| crystal | space group | system | theory | remark | result |
|---|---|---|---|---|---|
| gaseous CH3C(O)CHCO | - | 10 Pa in 100 Pa of N2 | unimolecular rate theory on ωB97M(2)//PBE0-D3(BJ) | the same calculation in ωB97M-V missed its lab check on main-group rates; faster routes may be missing; the fastest channel needs a change of spin, so may be far slower; a ground state's spin is unsure | log10(k_max / s⁻¹) for total one-step unimolecular decomposition at 100 °C, with k_max an upper bound -25.9; log10(k_max / s⁻¹) for total one-step unimolecular decomposition at 200 °C, with k_max an upper bound -16.5; log10(k_max / s⁻¹) for total one-step unimolecular decomposition at 300 °C, with k_max an upper bound -10.4; log10(k_max / s⁻¹) for total one-step unimolecular decomposition at 400 °C, with k_max an upper bound -6.2; temperature giving an upper bound of 0.01 s⁻¹ on the total first-order rate constant for one-step unimolecular decomposition 545 °C |
| SiO2/Si(001) | - | O atom (bonded to 2 Si at 1.57 to 1.80 Å with an angle of 144°; 3.6 Å from the defect's centre; 3.1 Å into the amorphous SiO2 from the interface) at an O dangling bond (backed by one Si) (charge -1; 4.0 Å into the amorphous SiO2 from the interface) in a stack | PBEsol ΔSCF on HSE06 geometries | atoms' shifts narrowly missed their lab check; one small model of the interface | defect-induced shift in the O 1s binding energy of the same atom -2.32 eV; initial-state contribution to the O 1s core-level shift relative to the same atom without the defect -2.09 eV; screening part of the defect-induced O 1s core-level shift (same atom, with vs. without the defect) -0.23 eV |
| a-Al2O3 (7.2 OH/nm²) | - | reaction O-H* + Hf(MeCp)2Me(OMe) → O-Hf(MeCp)2(OMe)* + CH4 (Hf(MeCp)2Me(OMe) = methoxo(methyl)bis(methylcyclopentadienyl)hafnium), supercell area 2.22 nm², p_gas = 10 Pa | transition-state theory on HSE06-D3(BJ)//r2SCAN+rVV10 | not checked against measurements; one patch of a glass that a learned potential made; the slab has a lower form | E_a,des of the gaseous product at 250 °C (Arrhenius) 0.17 eV; log10 of the desorption rate constant of the gaseous product in s⁻¹ at 250 °C 11.9 |
| gaseous PbBr2 | - | name: lead dibromide | binary-encounter-Bethe (BEB) theory on Hartree-Fock orbitals with an ωB97M-V threshold | not checked against measurements; too low, as an outer core shell is left out | maximum total electron ionization cross section σ_max 12.5 Å²; incident electron energy at maximum ionization cross section 56 eV |
| tetragonal P42/nmc Hf0.5Zr0.5O2 with Cd substituting 3.12% of the cation sites and charge-compensating vacancies on 1.56% of the O sites | - | fully relaxed, single Zr16Hf15CdO63 SQS | r2SCAN+rVV10 | not checked against measurements | orientationally averaged ε_∞ 4.91 |
| diamond cubic silicon | Fd-3m | complex formed by a substitutional aluminum impurity and a substitutional nitrogen impurity, charge -1, spin 1/2, about Cs symmetry, nucleus: Si with 4 Si at 2.35 to 2.36 Å, 3.77 Å from the atom with the most spin | PBEsol on HSE06 geometries | - | net spin within the atom's Voronoi cell 0.031 electrons |
| the reaction RuHCl(CO)3* → RuCl(CO)3* + H* on Al-terminated RuAl(100) | - | - | harmonic transition-state theory on r2SCAN+rVV10//rev-vdW-DF2 | the same calculation in rev-vdW-DF2 missed its lab check on barriers; the barrier may be too low, as DFT didn't follow the whole path | lg(k_fwd/s⁻¹) at 200 °C 5.2; lg(k_fwd/s⁻¹) at 300 °C 6.5; lg(k_fwd/s⁻¹) at 400 °C 7.5; log₁₀(k_−1/s⁻¹), reverse step, per site with θ = 1 for each reacting adsorbate, T = 300 °C 6.6 |
| amorphous InGaZnO4 cooled from the melt at 3 K/ps | - | O atom (neighbours Ga at 1.90 Å (which has 3 O), Zn at 1.95 Å (4 O), Zn at 2.00 Å (4 O), Zn at 2.05 Å (4 O); 2.84 Å from the defect) at an O vacancy (charge +1; the missing O was bonded to 1 Ga and 3 Zn; nearest metals Ga at 1.9 Å, Zn at 2.1 Å, Zn at 2.8 Å, Zn at 3.1 Å and Ga at 3.3 Å) | r2SCAN meta-GGA | not checked against measurements; a learned potential made the glass; it may ionize in a larger cell; this form is never the stable one in HSE06 | isotropic component of the ¹⁷O hyperfine tensor -64.8 MHz; smallest-magnitude principal component of the oxygen-17 hyperfine interaction -53.1 MHz; ¹⁷O hyperfine principal value (intermediate in magnitude) -53.3 MHz; principal value of A(¹⁷O) with the largest magnitude -88.1 MHz |
| a shorted capacitor of monoclinic (P21/c) Hf0.5Zr0.5O2 (001) between Ru(0001) electrodes | - | 8 cation planes thick, ordered alloy, clamped to the polar phase's lattice, twofold axis a along the polar phase's long axis, hcp Ru strained to fit the film, abrupt single-domain model, at the narrower of its two interfaces | r2SCAN+rVV10 | not checked against measurements; the electrode is strained by up to 5.9% | interfacial Zr–Ru contact density (Zr in the film, Ru in the electrode) 11.4 per nm²; smallest interatomic separation between film-side Zr and electrode-side Ru 3.02 Å; average Zr–Ru contact length (Zr in the film, Ru in the electrode) 3.37 Å |
| non-crystalline Ga-Zn oxide of metal composition Ga:Zn = 1:2 | - | Zn atom (bonded to 4 O at 1.92 to 2.08 Å), melt-quench model no. 1, without defects | r2SCAN meta-GGA | such values missed their lab check; a learned potential made the glass | QCC C_Q for Zn-67 22.9 MHz; quadrupole asymmetry parameter η 0.41 |
| reaction Al(N(CH3)2)(CH3)* → Al(N(CH3)2)* + CH3* on W(110) | - | - | RPBE//rev-vdW-DF2 | this method puts whole depositions too far uphill | surface reaction energy ΔE, each adsorbate in its own cell 0.16 eV |
| Si-Si bond oxidation by H2O2 in water (silicon cluster model Si(SiH3)F2-SiH3) | - | 3 additional explicit water molecules, 1 M etchant, stepwise oxidation | LC-ωPBE-D3(BJ)/SMD//B3LYP-D4 | this method missed its lab check | complexation free energy at 25 °C (reactant complex minus separated reactants) 26.2 kJ/mol; ΔG‡(TS1) vs. separated reactants (Si–O formation + H transfer, 25 °C) 40.1 kJ/mol; ΔG(separated reactants → intermediate adduct) at 25 °C 39.5 kJ/mol; second transition-state free energy at 25 °C for silicon–oxygen bond formation with hydrogen transfer and cleavage of the Si–Si and O–O bonds, referenced to infinitely separated reactants 79.6 kJ/mol; relative Gibbs energy of the post-reaction complex (25 °C, separated reactants as zero) -514.7 kJ/mol |